Simulation summary

1. LaTiAs [P4/nmm, #129]: r2SCAN DOS at the Fermi level 0.48 per eV per atom
2. CuZn$_{2}$AsO$_{6}$ [C2/c, #15]: r²SCAN shifted to the HSE06 gap calculated excess of the optical onset over the energy gap 0.11 eV, direct-transition absorption onset at α = 10 × 10⁴ cm⁻¹ 2.54 eV, α$_{dir}$(589 nm) 0.00 per μm, photovoltaic efficiency limit of a 0.5 μm film from direct optical transitions 11.6 %